formula  case  method  remark  result
charge-compensated Sc-doped tetragonal ZrO2 (P42/nmc) with Sc on 6.25% of cation sites and vacancies on 1.56% of O sites  clamped to the polar phase's (111) plane at +3% biaxial strain, in its own lowest orientation, one quasi-random Zr30Sc2O63 cell  r2SCAN+rVV10  the tetragonal cell is distorted, and is tetragonal only on average  ECN of Sc 5.7; mean bond length at Sc sites 2.111 Å; ECN of Zr 6.5; mean bond length at Zr sites 2.148 Å; ECN of O 3.3; mean bond length at O sites 2.147 Å
polar orthorhombic (Pca21) HfO2 with Sc on 6.25% of the cation sites and compensating vacancies on 1.56% of the O sites  (111) film at +3% biaxial strain, one quasi-random Hf30Sc2O63 cell  r2SCAN+rVV10  -  ECN of Sc 5.9; mean bond length at Sc sites 2.138 Å; ECN of Hf 6.5; mean bond length at Hf sites 2.137 Å; ECN of O 3.3; mean bond length at O sites 2.139 Å